At the detailed balance with unit sticking on optB88-vdW//rev-vdW-DF2 level, MoO₂Br on the (111) surface of molybdenum (remark: the same calculation in rev-vdW-DF2 missed its lab check on binding energies) shows a log10(k_des/s⁻¹) at 200 °C of -53.6, a log10(k_des/s⁻¹) at 300 °C of -40.9 and a log10(k_des/s⁻¹) at 400 °C of -32.0. At the detailed balance with unit sticking on RPBE//rev-vdW-DF2 level, N2 adsorbed on Ru(0001) (remark: the same calculation in rev-vdW-DF2 missed its lab check on binding energies) shows a log10(k_des/s⁻¹) at 200 °C of 12.6, a log10(k_des/s⁻¹) at 300 °C of 13.1 and a log10(k_des/s⁻¹) at 400 °C of 13.3. According to detailed balance with unit sticking on rev-vdW-DF2, chd adsorbed on Si-terminated hexagonal MoSi2(10-11) (chd: 1,3-cyclohexadiene) (remark: this method missed its lab check on binding energies) has a log10(k_des/s⁻¹) at 200 °C of 2.9, a log10(k_des/s⁻¹) at 300 °C of 5.5 and a log10(k_des/s⁻¹) at 400 °C of 7.3.